{"compound": "F/Mo(110) at a coverage of 4.8 atoms/nm²", "system": "recoil ejection of MoF from the surface, kick along the outward normal to the group MoF as a whole with ligands that it shared with its neighbours, which has 10 Mo-Mo, 1 Mo-F and 2 F-Mo bonds to the surface and whose Mo lies 1.37 Å below the highest atom, 0.84 nm² cell at 0 K, one trajectory after a recoil of 9.81 eV", "method": "r2SCAN molecular dynamics", "kinetic energy of the MoF along the normal (at 145.31 fs) [eV]": 1.03, "kinetic energy of the MoF along the normal (at 187.81 fs) [eV]": 0.54, "kinetic energy of the MoF along the normal (at 253.19 fs) [eV]": 0.26}